Relaxed structures from a DFT study of Sc on Si's site at the Si core of the basal 30° Shockley partial in SiC (P63mc)

They can include metastable forms and reference structures, such as a clean host or a free molecule. Learned potentials proposed many of the starting structures, and made any amorphous part.

The defect in the dipole's cell (C448ScSi447, charge +1), relaxed in r2SCAN:
896
Lattice="19.1785 -20.1684 -0.681 18.2296 20.1684 0.7312 0 0 12.3107" pbc="T T T"
C 20.709 -0.313 0.031
Si 11.867 0.265 0.05
Si 17.142 0.311 0.041
Si 20.813 -2.203 0.145
C 15.394 -0.33 0.094
C 17.277 -17.957 0.179
Si 20.839 -17.333 0.186
C 20.889 -15.443 0.242
C 20.894 -5.356 0.248
Si 19.102 -4.73 0.235
C 19.049 -2.835 0.167
C 24.41 -2.83 0.202
Si 15.489 -2.219 0.198
Si 26.176 -2.155 0.209
C 15.557 -15.433 0.276
Si 19.118 -14.808 0.252
C 19.142 -12.914 0.286
C 24.502 -12.928 0.311
Si 15.588 -12.284 0.321
Si 20.927 -12.291 0.288
C 15.593 -10.402 0.324
C 20.932 -10.4 0.301
Si 17.37 -9.771 0.301
Si 22.713 -9.767 0.323
C 17.361 -7.879 0.286
C 22.704 -7.865 0.319
Si 15.582 -7.26 0.3
Si 20.916 -7.247 0.286
C 15.561 -5.375 0.275
Si 13.78 -4.755 0.314
Si 24.46 -4.715 0.284
C 13.74 -2.862 0.279
Si 10.249 -2.318 0.338
Sc 27.732 0.465 0.274
C 13.808 -12.901 0.362
C 10.257 -10.389 0.429
C 26.287 -10.406 0.382
Si 12.037 -9.771 0.376
Si 28.07 -9.773 0.447
C 12.033 -7.891 0.357
Si 10.252 -7.284 0.418
Si 26.282 -7.22 0.39
C 10.248 -5.413 0.422
C 26.274 -5.307 0.358
C 28.065 -7.859 0.472
Si 8.478 -4.784 0.496
Si 29.891 -4.711 0.533
C 8.486 -2.906 0.534
C 31.671 -5.352 0.586
C 29.936 -2.811 0.593
Si 4.999 -2.222 0.646
Si 8.667 0.247 0.59
C 3.22 -2.845 0.66
Si 31.757 -2.208 0.672
C 5.075 -0.328 0.744
C 31.926 -0.31 0.828
Si 3.328 0.312 0.77
Si 35.434 0.321 0.822
Si 30.24 0.354 0.829
C 3.427 2.202 0.867
Si 7.052 2.786 0.935
Si 33.753 2.85 0.945
C 8.848 2.114 0.988
C 30.221 2.241 1.007
C 7.091 4.684 0.993
Si 5.305 5.337 0.96
Si 7.112 7.857 1.038
Si 28.507 2.998 1.126
Si 10.698 5.295 1.121
Si 32.026 5.382 1.061
C 10.69 7.211 1.122
C 28.494 4.836 1.187
Si 26.704 5.425 1.249
C 26.71 7.298 1.24
Si 12.472 7.851 1.205
Si 28.488 7.91 1.176
C 12.464 9.753 1.213
Si 24.925 10.401 1.23
C 24.928 12.281 1.224
Si 12.472 12.919 1.241
C 24.995 2.256 1.337
C 12.498 4.683 1.26
C 23.18 4.754 1.335
Si 16.076 5.35 1.332
C 16.052 7.246 1.285
C 21.383 7.265 1.316
Si 17.827 7.876 1.307
Si 23.151 7.9 1.29
C 17.817 9.765 1.293
C 23.149 9.777 1.27
Si 14.248 10.388 1.259
Si 19.596 10.399 1.294
C 14.252 12.29 1.277
C 19.603 12.292 1.299
Si 17.827 12.914 1.305
Si 23.158 12.909 1.27
C 17.852 14.804 1.333
C 23.173 14.791 1.299
Si 16.082 15.435 1.329
Si 21.41 15.431 1.333
C 14.34 2.19 1.428
C 19.704 2.215 1.442
Si 12.524 2.785 1.357
Si 17.915 2.837 1.436
Si 23.213 2.87 1.389
C 17.865 4.726 1.365
Si 21.4 5.375 1.352
C 16.133 17.333 1.387
Si 17.926 17.962 1.407
Si 25.04 0.364 1.471
C 18.009 19.858 1.485
C 18.056 -0.322 1.585
C 23.328 -0.304 1.583
Si 14.45 0.298 1.606
Si 19.8 0.32 1.551
C 19.935 -17.96 1.711
Si 18.175 -17.327 1.727
C 16.391 -2.847 1.737
C 21.721 -2.827 1.709
Si 18.146 -2.211 1.694
Si 23.489 -2.195 1.706
C 12.662 -0.351 1.698
C 18.219 -15.439 1.785
Si 16.453 -14.801 1.815
Si 21.795 -14.816 1.791
C 21.82 -12.917 1.824
Si 18.255 -12.288 1.83
Si 23.607 -12.296 1.848
C 18.26 -10.401 1.838
Si 20.039 -9.769 1.838
C 14.694 -7.879 1.848
C 20.029 -7.873 1.827
Si 18.246 -7.253 1.818
C 18.223 -5.366 1.785
C 23.574 -5.346 1.828
Si 16.439 -4.739 1.796
Si 21.775 -4.724 1.783
C 27.179 -2.737 1.83
Si 12.827 -2.234 1.81
C 16.473 -12.911 1.85
Si 12.929 -12.267 1.913
C 12.929 -10.394 1.906
C 23.609 -10.399 1.868
Si 14.704 -9.768 1.866
Si 25.393 -9.765 1.912
C 25.386 -7.853 1.919
Si 12.913 -7.264 1.884
Si 23.593 -7.24 1.864
C 12.893 -5.379 1.869
Si 11.113 -4.757 1.945
Si 27.177 -4.674 1.904
Si 9.363 -9.771 1.977
C 9.362 -7.898 1.963
Si 7.588 -7.275 2.023
Si 28.962 -7.232 2.028
C 7.597 -5.4 2.045
C 28.967 -5.323 2.042
C 11.066 -2.832 1.952
Si 5.838 -4.75 2.103
Si 32.582 -4.728 2.148
Si 7.665 -2.259 2.116
Si 29.012 -2.192 2.107
C 5.876 -2.856 2.16
C 32.634 -2.829 2.211
Si 2.35 -2.209 2.209
C 7.827 -0.368 2.194
Si 34.438 -2.205 2.253
C 2.423 -0.314 2.287
C 29.127 -0.263 2.31
Si 0.674 0.319 2.306
Si 6.027 0.286 2.273
C 34.536 -0.308 2.353
Si 32.795 0.335 2.381
C 6.127 2.174 2.441
Si 4.347 2.819 2.424
C 32.855 2.222 2.481
Si 31.113 2.875 2.549
C 4.396 4.712 2.482
Si 9.781 2.726 2.619
C 9.792 4.645 2.624
C 31.131 4.756 2.608
Si 8.002 5.308 2.557
C 8.008 7.22 2.582
C 27.598 2.327 2.717
Si 29.381 5.437 2.7
C 29.381 7.305 2.708
Si 9.793 7.847 2.651
C 9.786 9.754 2.677
Si 11.569 10.389 2.742
C 25.827 4.786 2.813
Si 13.395 5.328 2.801
C 13.375 7.231 2.76
C 24.044 7.282 2.828
Si 15.154 7.865 2.811
Si 25.816 7.908 2.783
C 15.143 9.759 2.805
C 20.485 9.771 2.832
C 25.815 9.779 2.762
Si 16.925 10.393 2.828
Si 22.261 10.404 2.812
C 11.567 12.3 2.766
C 16.931 12.291 2.839
C 22.267 12.291 2.812
Si 15.152 12.913 2.825
Si 20.495 12.915 2.838
C 11.607 2.135 2.899
Si 25.816 2.921 2.852
C 15.191 4.713 2.871
C 20.525 4.737 2.904
Si 18.742 5.362 2.897
Si 24.048 5.4 2.857
C 18.72 7.256 2.854
Si 20.492 7.886 2.851
C 15.177 14.807 2.853
C 20.516 14.801 2.866
Si 18.75 15.435 2.881
C 18.796 17.329 2.936
Si 27.63 0.537 2.996
C 17.037 2.206 2.985
C 22.35 2.23 2.951
Si 15.237 2.824 2.956
Si 20.568 2.849 2.967
C 15.402 -0.334 3.138
C 20.684 -0.314 3.115
C 26.03 -0.278 3.103
Si 17.146 0.31 3.099
Si 22.42 0.335 3.081
C 19.044 -2.836 3.248
Si 20.804 -2.203 3.227
C 17.276 -17.956 3.256
Si 20.842 -17.332 3.262
C 20.891 -15.442 3.319
Si 19.119 -14.807 3.329
C 15.562 -5.376 3.349
C 20.891 -5.357 3.328
Si 19.099 -4.731 3.314
C 13.741 -2.867 3.336
C 24.433 -2.799 3.281
Si 15.489 -2.223 3.263
Si 26.218 -2.171 3.319
Si 11.791 0.255 3.298
C 15.558 -15.431 3.354
C 13.809 -12.9 3.439
C 19.142 -12.913 3.364
C 24.5 -12.925 3.389
Si 15.59 -12.284 3.397
Si 20.927 -12.291 3.365
C 15.593 -10.402 3.398
C 20.931 -10.4 3.379
Si 17.37 -9.771 3.378
Si 22.713 -9.768 3.401
C 12.033 -7.891 3.435
C 17.361 -7.879 3.362
C 22.703 -7.867 3.399
Si 15.582 -7.26 3.378
Si 20.915 -7.248 3.365
C 26.275 -5.307 3.439
Si 13.781 -4.757 3.386
Si 24.467 -4.706 3.363
C 10.256 -10.386 3.507
C 26.287 -10.406 3.461
Si 12.037 -9.77 3.452
Si 28.07 -9.773 3.526
C 28.065 -7.859 3.55
Si 10.252 -7.284 3.487
Si 26.281 -7.222 3.469
C 10.247 -5.415 3.493
Si 8.476 -4.79 3.584
Si 29.886 -4.703 3.609
C 8.474 -2.917 3.645
Si 10.228 -2.316 3.598
C 31.666 -5.347 3.663
C 3.221 -2.845 3.731
C 29.919 -2.786 3.661
Si 5.001 -2.222 3.716
Si 31.743 -2.196 3.746
C 5.085 -0.327 3.788
Si 3.333 0.311 3.827
Si 8.594 0.262 3.84
C 31.843 -0.293 3.883
Si 35.435 0.323 3.901
C 3.431 2.201 3.941
Si 30.121 0.384 3.969
Si 7.037 2.802 4.02
Si 33.752 2.853 4.025
Si 5.301 5.342 4.038
C 8.813 2.138 4.084
C 30.204 2.257 4.089
C 7.083 4.694 4.072
Si 32.028 5.383 4.141
Si 7.112 7.857 4.116
C 10.218 -0.507 4.161
Si 28.485 2.966 4.25
C 28.486 4.816 4.245
Si 10.7 5.295 4.196
C 10.691 7.211 4.198
C 12.503 4.688 4.331
Si 26.706 5.424 4.331
C 26.71 7.298 4.316
Si 12.473 7.851 4.282
Si 28.487 7.915 4.255
C 12.464 9.753 4.291
C 23.149 9.777 4.346
Si 14.247 10.389 4.337
Si 24.925 10.402 4.308
C 24.929 12.282 4.301
Si 12.469 12.921 4.319
Si 23.158 12.91 4.346
C 24.982 2.255 4.42
Si 12.537 2.795 4.428
C 17.863 4.725 4.444
C 23.179 4.755 4.413
Si 16.074 5.348 4.41
Si 21.399 5.376 4.43
C 16.051 7.245 4.363
C 21.383 7.266 4.393
Si 17.826 7.876 4.385
Si 23.152 7.899 4.368
C 17.817 9.765 4.371
Si 19.596 10.399 4.372
C 14.25 12.292 4.354
C 19.603 12.292 4.377
Si 17.827 12.914 4.383
C 17.852 14.804 4.411
C 23.174 14.792 4.372
Si 16.082 15.435 4.407
Si 21.411 15.431 4.408
C 14.357 2.191 4.5
C 19.7 2.215 4.522
Si 17.911 2.836 4.516
Si 23.206 2.871 4.47
C 16.134 17.332 4.464
Si 17.927 17.962 4.485
C 23.331 -0.298 4.625
Si 19.786 0.32 4.634
Si 25.048 0.368 4.578
C 18.009 19.858 4.564
C 18.035 -0.321 4.668
Si 14.535 0.297 4.669
C 19.939 -17.96 4.787
Si 18.177 -17.326 4.804
C 16.379 -2.843 4.817
C 21.723 -2.826 4.784
Si 18.137 -2.21 4.773
Si 23.489 -2.186 4.784
C 12.847 -0.367 4.754
C 18.22 -15.438 4.862
Si 16.454 -14.8 4.893
Si 21.792 -14.812 4.87
C 16.473 -12.909 4.928
C 21.818 -12.915 4.903
Si 18.255 -12.288 4.908
Si 23.607 -12.296 4.926
C 18.26 -10.401 4.916
C 23.609 -10.399 4.947
Si 14.708 -9.774 4.944
Si 20.038 -9.769 4.916
C 14.705 -7.892 4.926
C 20.028 -7.873 4.905
Si 18.244 -7.253 4.897
Si 23.594 -7.237 4.941
C 12.927 -5.418 4.946
C 18.219 -5.365 4.864
C 23.576 -5.34 4.902
Si 16.433 -4.738 4.875
Si 21.776 -4.723 4.86
C 27.188 -2.743 4.915
Si 12.872 -2.261 4.884
Si 12.927 -12.268 4.989
C 12.929 -10.394 4.983
Si 25.393 -9.765 4.991
C 9.364 -7.889 5.042
C 25.385 -7.852 4.998
Si 12.93 -7.284 4.962
Si 11.153 -4.837 5.019
Si 27.182 -4.675 4.988
C 11.166 -3.008 5.021
Si 9.365 -9.766 5.055
Si 7.587 -7.276 5.102
Si 28.964 -7.231 5.105
C 7.589 -5.405 5.125
C 28.971 -5.32 5.119
Si 5.828 -4.756 5.182
Si 32.581 -4.725 5.223
C 5.843 -2.87 5.24
Si 7.602 -2.251 5.197
Si 29.012 -2.163 5.201
C 32.63 -2.823 5.279
Si 2.358 -2.209 5.286
Si 34.435 -2.203 5.325
C 7.615 -0.358 5.294
C 2.443 -0.314 5.362
C 29.144 -0.257 5.45
C 34.522 -0.305 5.415
Si 0.684 0.318 5.381
Si 5.93 0.303 5.365
Si 32.774 0.338 5.445
C 6.102 2.188 5.521
Si 4.336 2.831 5.504
C 32.85 2.224 5.553
Si 31.108 2.877 5.632
C 4.39 4.72 5.561
Si 8.004 5.309 5.634
Si 9.8 2.739 5.687
C 9.797 4.652 5.701
C 31.13 4.758 5.683
C 8.008 7.221 5.66
Si 9.793 7.846 5.729
C 27.588 2.385 5.784
Si 29.376 5.431 5.771
C 13.374 7.229 5.839
C 29.378 7.301 5.78
C 9.787 9.753 5.754
C 25.816 9.781 5.839
Si 11.569 10.39 5.82
C 11.568 12.3 5.844
C 10.244 -0.515 5.9
Si 25.826 2.938 5.923
C 25.82 4.801 5.89
Si 13.393 5.325 5.882
Si 24.046 5.405 5.936
C 18.721 7.255 5.931
C 24.042 7.286 5.906
Si 15.153 7.865 5.889
Si 20.492 7.886 5.929
Si 25.816 7.909 5.861
C 15.143 9.759 5.883
C 20.486 9.771 5.91
Si 16.924 10.394 5.906
Si 22.262 10.404 5.89
C 16.93 12.291 5.917
C 22.268 12.292 5.889
Si 15.152 12.914 5.903
Si 20.496 12.915 5.915
C 15.176 14.808 5.93
C 20.518 14.802 5.944
C 11.638 2.154 5.958
C 22.354 2.229 6.031
Si 15.233 2.823 6.037
Si 20.571 2.848 6.046
C 15.189 4.713 5.952
C 20.527 4.736 5.981
Si 18.743 5.362 5.974
Si 18.752 15.435 5.959
C 18.8 17.33 6.013
C 25.938 -0.286 6.093
Si 27.573 0.563 6.141
C 17.034 2.206 6.068
C 15.392 -0.33 6.25
C 20.697 -0.314 6.188
Si 11.868 0.265 6.205
Si 17.14 0.311 6.198
Si 22.438 0.335 6.151
C 17.275 -17.955 6.33
Si 20.84 -17.332 6.342
C 19.046 -2.836 6.323
Si 20.809 -2.203 6.304
C 15.557 -15.43 6.429
C 20.89 -15.442 6.397
Si 19.118 -14.807 6.407
C 19.142 -12.913 6.442
Si 20.927 -12.29 6.443
C 17.361 -7.879 6.442
Si 20.916 -7.247 6.443
C 15.56 -5.375 6.431
C 20.893 -5.356 6.405
Si 19.1 -4.731 6.391
Si 24.467 -4.703 6.442
C 13.74 -2.863 6.434
C 24.426 -2.803 6.356
Si 15.488 -2.219 6.354
Si 26.201 -2.149 6.378
C 13.808 -12.899 6.516
C 24.502 -12.928 6.466
Si 15.588 -12.284 6.476
C 15.593 -10.402 6.479
C 20.932 -10.399 6.457
C 26.287 -10.405 6.538
Si 12.037 -9.771 6.532
Si 17.37 -9.771 6.457
Si 22.713 -9.766 6.479
C 12.033 -7.891 6.513
C 22.704 -7.864 6.476
Si 15.581 -7.26 6.456
Si 26.282 -7.219 6.548
C 26.276 -5.305 6.518
Si 13.78 -4.755 6.47
Si 10.249 -2.318 6.493
C 10.257 -10.388 6.584
Si 28.07 -9.772 6.603
C 28.065 -7.858 6.627
Si 10.252 -7.283 6.574
C 10.248 -5.413 6.578
C 31.67 -5.348 6.74
Si 8.478 -4.784 6.651
Si 29.893 -4.703 6.686
C 8.486 -2.906 6.69
C 29.935 -2.795 6.733
Si 8.667 0.247 6.746
C 3.22 -2.845 6.815
Si 4.999 -2.222 6.802
Si 31.755 -2.192 6.823
C 5.075 -0.328 6.9
Si 3.329 0.312 6.926
C 31.879 -0.293 6.958
Si 35.432 0.323 6.969
Si 30.152 0.361 7.038
C 3.428 2.202 7.022
C 8.848 2.114 7.144
Si 7.052 2.786 7.09
Si 33.751 2.853 7.099
C 7.091 4.684 7.148
Si 5.305 5.337 7.115
C 30.205 2.251 7.164
Si 32.025 5.383 7.218
Si 7.112 7.857 7.194
Si 28.485 2.981 7.309
C 28.493 4.832 7.322
Si 10.698 5.295 7.277
C 10.69 7.211 7.277
Si 28.488 7.911 7.331
C 12.498 4.683 7.415
Si 26.71 5.426 7.408
C 16.052 7.246 7.44
C 26.709 7.299 7.394
Si 12.472 7.851 7.36
Si 23.152 7.899 7.447
C 12.464 9.753 7.368
C 17.817 9.766 7.448
C 23.149 9.777 7.425
Si 14.248 10.389 7.415
Si 19.596 10.399 7.449
Si 24.925 10.401 7.387
C 14.252 12.291 7.432
C 24.928 12.281 7.38
Si 12.471 12.921 7.397
Si 23.158 12.909 7.425
C 24.998 2.253 7.494
Si 12.524 2.785 7.512
Si 23.218 2.867 7.549
C 17.865 4.726 7.521
C 23.182 4.753 7.491
Si 16.076 5.35 7.487
Si 21.402 5.374 7.509
C 21.384 7.265 7.471
Si 17.827 7.876 7.462
C 19.603 12.293 7.454
Si 17.827 12.914 7.46
C 17.852 14.805 7.487
C 23.174 14.792 7.454
Si 16.082 15.437 7.483
Si 21.41 15.431 7.488
C 16.133 17.334 7.537
Si 25.066 0.355 7.644
C 14.34 2.19 7.584
C 19.704 2.215 7.6
Si 17.914 2.837 7.593
Si 17.926 17.963 7.559
C 18.008 19.859 7.633
C 18.055 -0.322 7.743
C 23.341 -0.299 7.712
Si 19.799 0.32 7.71
Si 14.45 0.298 7.762
C 19.934 -17.96 7.865
Si 18.174 -17.327 7.881
C 18.218 -15.439 7.939
Si 21.795 -14.816 7.947
C 18.223 -5.366 7.941
Si 21.777 -4.721 7.938
C 16.39 -2.847 7.893
C 21.726 -2.824 7.863
Si 18.145 -2.211 7.851
Si 23.495 -2.186 7.865
C 12.662 -0.352 7.853
Si 16.452 -14.802 7.97
C 16.472 -12.911 8.005
C 21.82 -12.917 7.98
Si 18.254 -12.289 7.986
Si 23.607 -12.296 8.003
C 18.26 -10.402 7.994
C 23.61 -10.399 8.023
Si 14.704 -9.768 8.022
Si 20.039 -9.769 7.993
C 14.694 -7.879 8.004
C 20.029 -7.873 7.982
Si 12.913 -7.264 8.04
Si 18.246 -7.253 7.974
Si 23.595 -7.235 8.019
C 12.893 -5.379 8.025
C 23.578 -5.337 7.982
Si 16.438 -4.739 7.952
C 27.204 -2.722 7.982
Si 12.827 -2.234 7.966
Si 12.927 -12.268 8.067
C 12.929 -10.394 8.061
Si 9.364 -9.772 8.133
Si 25.393 -9.764 8.068
C 9.362 -7.898 8.119
C 25.386 -7.851 8.076
Si 11.113 -4.757 8.1
Si 27.188 -4.662 8.062
C 11.066 -2.832 8.107
Si 7.589 -7.275 8.179
Si 28.964 -7.23 8.182
C 7.597 -5.401 8.2
C 28.974 -5.321 8.194
Si 5.838 -4.75 8.259
Si 32.583 -4.725 8.301
C 5.876 -2.856 8.316
Si 7.665 -2.259 8.271
Si 29.053 -2.168 8.28
C 7.827 -0.368 8.349
C 32.636 -2.826 8.358
Si 2.349 -2.209 8.364
Si 34.438 -2.201 8.402
C 2.422 -0.314 8.44
Si 6.027 0.286 8.429
C 34.541 -0.306 8.491
Si 0.672 0.319 8.459
Si 32.795 0.336 8.518
Si 27.642 0.548 8.543
C 29.283 -0.294 8.565
C 6.127 2.174 8.596
C 32.856 2.225 8.627
Si 4.346 2.819 8.579
C 4.396 4.712 8.638
Si 31.108 2.873 8.706
Si 8.002 5.308 8.712
C 8.008 7.22 8.738
Si 9.781 2.726 8.774
C 9.792 4.645 8.78
C 31.132 4.758 8.759
Si 9.793 7.847 8.806
C 9.787 9.754 8.832
C 27.626 2.366 8.867
Si 29.377 5.429 8.85
C 13.375 7.231 8.915
C 29.38 7.303 8.859
Si 25.817 7.906 8.94
C 25.815 9.778 8.917
Si 11.569 10.39 8.897
C 11.569 12.299 8.921
Si 25.853 2.919 9.003
C 15.191 4.713 9.027
C 25.83 4.79 8.966
Si 13.395 5.328 8.956
Si 24.054 5.399 9.013
C 18.721 7.255 9.009
C 24.044 7.282 8.984
Si 15.154 7.865 8.967
Si 20.492 7.885 9.006
C 15.144 9.759 8.96
C 20.485 9.771 8.987
Si 16.925 10.394 8.984
Si 22.261 10.404 8.968
C 16.931 12.291 8.994
C 22.267 12.291 8.967
Si 15.153 12.913 8.98
Si 20.495 12.915 8.993
C 15.178 14.807 9.007
C 20.516 14.801 9.021
Si 18.749 15.435 9.036
C 11.607 2.135 9.054
C 17.037 2.206 9.141
C 22.357 2.23 9.107
Si 15.238 2.824 9.112
Si 20.575 2.848 9.123
C 20.527 4.736 9.059
Si 18.744 5.361 9.052
C 18.795 17.33 9.09
C 26.068 -0.245 9.194
Si 22.444 0.335 9.231
C 15.402 -0.334 9.294
C 20.698 -0.312 9.267
Si 17.147 0.31 9.255
C 17.276 -17.957 9.409
Si 20.84 -17.333 9.417
C 19.047 -2.835 9.403
C 24.448 -2.789 9.433
Si 15.489 -2.222 9.419
Si 20.809 -2.2 9.381
C 15.557 -15.433 9.508
C 20.89 -15.443 9.475
Si 19.118 -14.809 9.484
C 19.142 -12.914 9.519
C 24.5 -12.925 9.544
Si 20.927 -12.291 9.521
C 20.931 -10.4 9.534
Si 17.37 -9.771 9.534
C 17.361 -7.879 9.518
Si 15.582 -7.26 9.533
Si 20.916 -7.247 9.52
C 15.561 -5.376 9.505
C 20.892 -5.356 9.482
Si 13.781 -4.757 9.542
Si 19.101 -4.73 9.469
Si 24.476 -4.694 9.518
C 13.741 -2.867 9.491
Si 26.238 -2.123 9.456
Si 11.791 0.255 9.454
C 13.808 -12.9 9.594
Si 15.588 -12.285 9.553
C 15.593 -10.402 9.554
C 26.288 -10.406 9.616
Si 12.037 -9.771 9.607
Si 22.713 -9.767 9.556
C 12.033 -7.891 9.59
C 22.703 -7.867 9.551
Si 10.252 -7.285 9.642
Si 26.284 -7.216 9.624
C 10.247 -5.416 9.648
C 26.281 -5.301 9.593
C 10.257 -10.388 9.663
Si 28.07 -9.772 9.68
C 28.066 -7.857 9.704
Si 8.476 -4.79 9.74
C 31.674 -5.354 9.818
Si 29.896 -4.711 9.765
C 8.474 -2.917 9.801
C 29.946 -2.82 9.814
Si 10.228 -2.316 9.754
C 3.22 -2.845 9.886
Si 5 -2.222 9.871
Si 31.76 -2.188 9.902
C 5.084 -0.327 9.943
C 31.917 -0.292 10.031
Si 3.332 0.311 9.982
Si 8.594 0.262 9.995
Si 35.435 0.321 10.051
Si 30.173 0.351 10.106
C 3.429 2.201 10.097
C 8.813 2.138 10.24
C 30.226 2.244 10.241
Si 7.037 2.802 10.175
Si 33.751 2.85 10.175
C 7.083 4.694 10.228
Si 5.301 5.342 10.194
C 10.218 -0.507 10.316
Si 32.025 5.381 10.293
Si 7.112 7.857 10.271
Si 28.489 2.929 10.398
C 28.496 4.81 10.393
Si 10.7 5.296 10.351
C 10.691 7.211 10.354
Si 12.473 7.851 10.437
Si 28.487 7.91 10.408
C 12.465 9.753 10.446
C 12.503 4.688 10.486
Si 26.716 5.417 10.485
C 16.052 7.245 10.518
C 21.383 7.265 10.548
C 26.711 7.296 10.471
Si 17.827 7.876 10.54
Si 23.152 7.9 10.523
C 17.817 9.765 10.526
C 23.149 9.778 10.501
Si 14.249 10.388 10.492
Si 19.596 10.399 10.527
Si 24.926 10.402 10.463
C 14.253 12.289 10.51
C 19.603 12.292 10.532
C 24.929 12.282 10.456
Si 12.473 12.918 10.474
Si 17.827 12.914 10.538
Si 23.158 12.91 10.501
C 23.174 14.792 10.527
C 25.003 2.264 10.57
Si 12.537 2.796 10.583
Si 23.227 2.867 10.622
C 17.864 4.725 10.599
C 23.182 4.754 10.567
Si 16.075 5.348 10.565
Si 21.403 5.374 10.584
C 17.852 14.804 10.566
Si 16.082 15.436 10.562
Si 21.41 15.431 10.563
C 16.133 17.333 10.617
Si 17.926 17.963 10.639
Si 25.131 0.372 10.725
C 14.357 2.191 10.656
C 19.703 2.214 10.677
Si 17.913 2.835 10.671
C 18.009 19.858 10.717
C 18.041 -0.32 10.823
C 23.368 -0.287 10.768
Si 14.535 0.298 10.824
Si 19.795 0.319 10.787
C 19.937 -17.961 10.943
C 21.73 -2.822 10.936
Si 18.14 -2.21 10.928
Si 23.5 -2.177 10.934
C 12.847 -0.367 10.91
Si 18.175 -17.329 10.959
C 18.219 -15.44 11.018
Si 16.452 -14.802 11.048
Si 21.792 -14.812 11.025
C 18.22 -5.364 11.018
Si 16.434 -4.737 11.03
Si 21.78 -4.72 11.013
C 16.381 -2.843 10.972
Si 12.872 -2.261 11.039
C 16.472 -12.911 11.083
C 21.818 -12.915 11.058
Si 12.926 -12.271 11.145
Si 18.254 -12.289 11.063
Si 23.607 -12.296 11.081
C 12.928 -10.395 11.139
C 18.259 -10.402 11.071
C 23.609 -10.399 11.101
Si 14.708 -9.775 11.099
Si 20.038 -9.769 11.071
Si 25.393 -9.765 11.145
C 14.705 -7.893 11.081
C 20.028 -7.873 11.06
Si 12.93 -7.284 11.117
Si 18.244 -7.253 11.052
Si 23.594 -7.238 11.092
C 12.927 -5.418 11.102
C 23.578 -5.344 11.051
Si 27.187 -4.66 11.139
C 27.201 -2.724 11.066
Si 9.365 -9.768 11.21
C 9.364 -7.89 11.197
C 25.386 -7.852 11.151
Si 11.153 -4.837 11.174
C 11.166 -3.008 11.177
Si 7.587 -7.276 11.258
Si 28.964 -7.23 11.261
C 7.589 -5.405 11.281
C 28.973 -5.323 11.275
Si 5.828 -4.756 11.337
Si 29.062 -2.154 11.341
Si 32.583 -4.728 11.378
C 5.843 -2.87 11.395
C 32.636 -2.828 11.439
Si 7.602 -2.251 11.353
Si 2.357 -2.21 11.442
C 7.615 -0.358 11.449
Si 34.439 -2.204 11.483
C 2.441 -0.314 11.518
Si 0.681 0.317 11.538
Si 5.93 0.303 11.52
C 29.363 -0.326 11.579
C 34.543 -0.309 11.579
Si 32.801 0.329 11.589
C 6.102 2.188 11.676
C 32.861 2.219 11.712
Si 4.336 2.831 11.659
C 4.389 4.72 11.716
Si 9.8 2.739 11.842
Si 31.116 2.873 11.765
C 31.132 4.755 11.84
Si 8.004 5.309 11.789
C 8.009 7.22 11.815
C 27.61 2.454 11.947
C 9.797 4.652 11.856
Si 29.375 5.423 11.916
C 29.378 7.296 11.938
Si 9.793 7.846 11.884
C 9.787 9.753 11.909
C 25.815 4.807 12.046
Si 13.393 5.325 12.037
C 13.374 7.228 11.994
Si 15.153 7.864 12.045
Si 25.816 7.906 12.015
C 15.143 9.758 12.038
C 25.816 9.78 11.995
Si 11.569 10.389 11.975
Si 22.262 10.404 12.045
C 11.569 12.299 11.999
C 22.268 12.292 12.044
C 10.244 -0.515 12.055
C 11.638 2.154 12.113
Si 25.857 2.935 12.067
C 15.189 4.713 12.107
C 20.528 4.735 12.136
Si 18.744 5.361 12.129
Si 24.047 5.407 12.088
C 18.721 7.255 12.087
C 24.04 7.289 12.061
Si 20.493 7.886 12.084
C 20.486 9.771 12.065
Si 16.925 10.393 12.061
C 16.931 12.29 12.072
Si 15.153 12.913 12.058
Si 20.496 12.915 12.071
C 15.178 14.807 12.086
C 20.518 14.802 12.099
Si 18.751 15.435 12.114
C 17.034 2.206 12.222
C 22.36 2.228 12.182
Si 15.234 2.823 12.192
Si 20.576 2.847 12.199
C 18.799 17.331 12.169
C 25.852 -0.333 12.301
Si 22.458 0.334 12.294
